{"formula": "α-quartz germania", "sg": "P3_121", "case": "O vacancy (V_O), spin-polarized, total moment 0 μB at charge state +2 and 1 μB at charge state +1", "xc": "DD-r2SCAN", "remark": "one charge is never the lowest (negative U); an unsure charge correction", "(2+/+) defect level above the top of the valence band [eV]": 4.32, "(2+/+) defect level below the bottom of the conduction band [eV]": 3.50}
{"formula": "ordered In0.25Al0.75P", "sg": "P-43m", "case": "Si at the In position (Si_In), alloy with ordered site occupancies", "xc": "r2SCAN with HSE06 band edges + a hydrogenic model with r2SCAN's band mass", "remark": "the host's gap may be too narrow; this method missed its lab check", "(+/0) defect level above the top of the valence band [eV]": 2.32, "(+/0) defect level below the bottom of the conduction band [eV]": 0.08}